Simulation summary

compound, symmetry, case, functional, remark, result
Au, "Fm-3m, no. 225", "isolated [110] wire in vacuum, 0.55 nm in diameter,, 4 atoms per repeat, 300 K, current along the wire", PBEsol + non-self-consistent spin-orbit coupling on rescaled r2SCAN geometries, not checked against measurements, ballistic conductance at E − EF = -0.2 eV 2.96 G₀; ballistic conductance at E − EF = -0.1 eV 3.00 G₀; ballistic conductance at E − EF = +0.1 eV 3.00 G₀; ballistic conductance at E − EF = +0.2 eV 3.03 G₀
PtSi, "Pnma, no. 62", "isolated [001] wire in vacuum, 0.62 nm in diameter,, 12 atoms per repeat, as Pt6Si6, 300 K, current along the wire", r2SCAN, "not checked against measurements; partly reconstructed from the ideal cut; gapped, so only thermal carriers conduct and the value is very unsure", conductance in the ballistic limit 0.121 G₀; ballistic conductance per unit area 0.0308 ×10¹⁵ S/m²; ballistic conductance per unit area relative to bulk 0.0788; σ/σ_bulk (same constant τ) 0.0146
Ir, Fm-3m, "free-standing 0.84 nm diameter [100] nanowire, 15 atoms per repeat, 300 K, current along the wire", RPBE on rescaled r2SCAN geometries, not checked against measurements; the relaxation wasn't fully converged; functionals differ widely on its moments, ballistic conductance at E − EF = -0.2 eV 6.94 G₀; ballistic conductance at E − EF = -0.1 eV 8.70 G₀; ballistic conductance at E − EF = +0.1 eV 8.36 G₀; ballistic conductance at E − EF = +0.2 eV 8.99 G₀
Si2W, "I4/mmm, no. 139", "isolated [001] wire in vacuum, 0.44 nm in diameter,, 9 atoms per repeat, as W3Si6, 300 K, current along the wire", r2SCAN, "not checked against measurements; partly reconstructed from the ideal cut; magnetic here, unlike the bulk, perhaps spuriously; another spin state competes", ballistic conductance at E − EF = -0.2 eV 1.73 G₀; ballistic conductance at E − EF = -0.1 eV 1.51 G₀; ballistic conductance at E − EF = +0.1 eV 1.48 G₀; ballistic conductance at E − EF = +0.2 eV 1.48 G₀
NiSi, "Pnma, no. 62", "isolated [001] wire in vacuum, 0.74 nm in diameter,, 20 atoms per repeat, as Ni10Si10, 300 K, current along the wire", PBEsol on rescaled r2SCAN geometries, not checked against measurements; partly reconstructed from the ideal cut; very sensitive to the Fermi level, conductance in the ballistic limit 2.92 G₀; ballistic conductance per unit area 0.533 ×10¹⁵ S/m²; ballistic conductance per unit area relative to bulk 1.04; σ/σ_bulk (same constant τ) 0.448
RhSi, "P213, no. 198", "isolated [111] wire in vacuum, 1.04 nm in diameter,, 54 atoms per repeat, as Rh27Si27, 300 K, current along the wire", RPBE on rescaled r2SCAN geometries, not checked against measurements; partly reconstructed from the ideal cut, conductance in the ballistic limit 0.987 G₀; ballistic conductance per unit area 0.0874 ×10¹⁵ S/m²; ballistic conductance per unit area relative to bulk 0.832; σ/σ_bulk (same constant τ) 0.166
AlRu, "Pm-3m, no. 221", "isolated [111] wire in vacuum, 1.33 nm in diameter,, 54 atoms per repeat, as Al27Ru27, 300 K, current along the wire", RPBE on rescaled r2SCAN geometries, not checked against measurements; functionals differ widely on its moments; the k-mesh may miscount a channel, conductance in the ballistic limit 9.80 G₀; ballistic conductance per unit area 0.534 ×10¹⁵ S/m²; ballistic conductance per unit area relative to bulk 0.395; σ/σ_bulk (same constant τ) 0.125; majority-spin fraction of the ballistic conductance 49 %
SiTi, "Pnma, no. 62", "isolated [010] wire in vacuum, 0.56 nm in diameter,, 6 atoms per repeat, as Ti3Si3, 300 K, current along the wire", PBEsol on rescaled r2SCAN geometries, not checked against measurements, conductance in the ballistic limit 2.22 G₀; ballistic conductance per unit area 0.713 ×10¹⁵ S/m²; ballistic conductance per unit area relative to bulk 2.71; σ/σ_bulk (same constant τ) 1.97; majority-spin fraction of the ballistic conductance 35 %
W, "Im-3m, no. 229", "isolated [110] wire in vacuum, 0.43 nm in diameter,, 4 atoms per repeat, 300 K, current along the wire", PBEsol on rescaled r2SCAN geometries, not checked against measurements, conductance in the ballistic limit 3.02 G₀; ballistic conductance per unit area 1.66 ×10¹⁵ S/m²; ballistic conductance per unit area relative to bulk 1.83; σ/σ_bulk (same constant τ) 1.22
Si2Ti, "Cmcm, no. 63", "isolated [001] wire in vacuum, 0.55 nm in diameter,, 6 atoms per repeat, as Ti2Si4, 300 K, current along the wire", PBEsol on rescaled r2SCAN geometries, not checked against measurements, ballistic conductance at E − EF = -0.2 eV 2.55 G₀; ballistic conductance at E − EF = -0.1 eV 2.90 G₀; ballistic conductance at E − EF = +0.1 eV 2.01 G₀; ballistic conductance at E − EF = +0.2 eV 1.97 G₀
NbAs, I41md, "free-standing 0.61 nm diameter [110] nanowire, 8 atoms per repeat, as Nb4As4, 300 K, current along the wire", r2SCAN, not checked against measurements; partly reconstructed from the ideal cut, conductance in the ballistic limit 3.00 G₀; ballistic conductance per unit area 0.804 ×10¹⁵ S/m²; ballistic conductance per unit area relative to bulk 14.3; σ/σ_bulk (same constant τ) 28.4
VSi2, P6222, "free-standing 0.48 nm diameter [0001] nanowire, 9 atoms per repeat, as V3Si6, 300 K, current along the wire", PBEsol on rescaled r2SCAN geometries, not checked against measurements; partly reconstructed from the ideal cut; functionals differ widely on its moments, conductance in the ballistic limit 1.08 G₀; ballistic conductance per unit area 0.471 ×10¹⁵ S/m²; ballistic conductance per unit area relative to bulk 1.08; σ/σ_bulk (same constant τ) 0.981; majority-spin fraction of the ballistic conductance 53 %
Al2Cu, "I4/mcm, no. 140", "isolated [001] wire in vacuum, 1.35 nm in diameter,, 48 atoms per repeat, as Al32Cu16, 300 K, current along the wire", PBEsol on rescaled r2SCAN geometries, not checked against measurements; partly reconstructed from the ideal cut, conductance in the ballistic limit 7.31 G₀; ballistic conductance per unit area 0.392 ×10¹⁵ S/m²; ballistic conductance per unit area relative to bulk 0.343; σ/σ_bulk (same constant τ) 0.169
Co, "P63/mmc, no. 194", "isolated [2-1-10] wire in vacuum, 1.27 nm in diameter,, 30 atoms per repeat, 300 K, current along the wire", RPBE on rescaled PBEsol geometries, not checked against measurements; the k-mesh may miscount a channel, ballistic conductance at E − EF = -0.2 eV 18.0 G₀; ballistic conductance at E − EF = -0.1 eV 20.2 G₀; ballistic conductance at E − EF = +0.1 eV 21.8 G₀; ballistic conductance at E − EF = +0.2 eV 22.4 G₀
Cu, "Fm-3m, no. 225", "isolated [111] wire in vacuum, 0.57 nm in diameter,, 14 atoms per repeat, 300 K, current along the wire", PBEsol on rescaled r2SCAN geometries, not checked against measurements, ballistic conductance at E − EF = -0.2 eV 3.75 G₀; ballistic conductance at E − EF = -0.1 eV 3.10 G₀; ballistic conductance at E − EF = +0.1 eV 2.17 G₀; ballistic conductance at E − EF = +0.2 eV 2.96 G₀
CoSi, "P213, no. 198", "isolated [100] wire in vacuum, 0.78 nm in diameter,, 20 atoms per repeat, as Co10Si10, 300 K, current along the wire", PBEsol on rescaled r2SCAN geometries, not checked against measurements; functionals differ widely on its moments, conductance in the ballistic limit 1.84 G₀; ballistic conductance per unit area 0.297 ×10¹⁵ S/m²; ballistic conductance per unit area relative to bulk 3.92; σ/σ_bulk (same constant τ) 4.00; majority-spin fraction of the ballistic conductance 57 %
Al3Sc, "Pm-3m, no. 221", "isolated [110] wire in vacuum, 1.55 nm in diameter,, 64 atoms per repeat, as Al48Sc16, 300 K, current along the wire", r2SCAN, not checked against measurements, conductance in the ballistic limit 7.19 G₀; ballistic conductance per unit area 0.295 ×10¹⁵ S/m²; ballistic conductance per unit area relative to bulk 0.516; σ/σ_bulk (same constant τ) 0.219